monoclinic KBe2F5 [C2, #5], ε_[001] = +1%, uniaxial | HSE | computed band gap 9.46 eV
monoclinic TiNiAl4 [P2/c, #13] | r²SCAN+rVV10 | computed band gap 0.00 eV
NiAl2 [Fm-3m], on the lattice of PdAl2 | HSE | computed band gap 0.00 eV
wurtzite-stannite copper zinc silicon sulfide | LDA | computed band gap 1.31 eV; vs observed: band gap = 3.04 eV (orthorhombic, wurtzite-derived)